[DFT (LDA)] InAlSb2 in R3m, rhombohedral: Hill-averaged shear modulus GH = 26.64 GPa, Young's modulus (Voigt–Reuss–Hill average) = 68.28 GPa, E − E(P3m1) = -4.86 meV per atom, Hill-averaged Poisson ratio = 0.282, Vickers hardness HV from an empirical formula = 4.022 GPa
[PBE+U] SrNiPO5 in C2: V/N = 13.6 A^3/atom
[SevenNet-0 (machine-learned potential)] Pb2FeNbO6 in P4/mmm, tetragonal, uniaxial strain ε = -1% along [001] (remark: not the ground state): V/N = 13.3 A^3/atom
[DFT (r2SCAN)] C15 ScAl2, under 6 GPa: DOS within ~0.2 eV of EF = 0.540 states/eV per atom
[MS2] GaS, isolated sheet: electron affinity = 3.56 eV
[DFT-PBE] BaAl2HfO6 in R32, rhombohedral, under 12 GPa: volume change = -6.379 %
[WC] InGa5As3Sb3 in P3m1: enthalpy of formation = -0.16 eV per atom
[BLYP] AgAlC2O6 in R-3, rhombohedral: me* = 1.12 m₀
[DFT-PBEsol] MgCl2, isolated sheet, constrained to the MgBr2 lattice: electron affinity = 2.68 eV
[MACE-MPA-0 (machine-learned potential)] La2PdCoSi4 in Amm2, orthorhombic: V/N = 18.9 A^3/atom
[DFT (r2SCAN)] Ag6AsPS6 in R3, +2.4% uniaxial strain along [0001], other dimensions held: theoretical electronic band gap = 1.45 eV
[hybrid DFT (HSE06)] RbCsCuBr4 in I-4m2, tetragonal: theoretical electronic band gap = 1.99 eV
[DFT-PBE] Sn3Ge4Te7 in C2/m, monoclinic, +3% biaxial (010) strain at constant perpendicular cell length: strain-induced change in total energy = 15.44 meV per atom, average in-plane stress (tensile positive) = 2.471 GPa
[DFT-PBE] MnFeSe2 in P-3m1, trigonal, uniaxial strain ε = -2.4% along [0001] (remark: doubtful): DOS within ~0.2 eV of EF = 0.418 states/eV per atom, spin polarization near the Fermi level = 47.58 %
[MACE-MPA-0 (machine-learned potential)] YFeO3 in P63/mmc, hexagonal, (0001) plane strained biaxially by +1.5% (remark: not the ground state): strain-induced change in total energy = 3.042 meV per atom, average in-plane stress (tensile positive) = 2.422 GPa
[r2SCAN+D3(BJ)] BPS4 in I222, orthorhombic, (001) plane strained biaxially by +3.6%: largest P–ligand distance in the first coordination shell = 2.057 Å, relative change in the (001) interplanar spacing = -3.689 %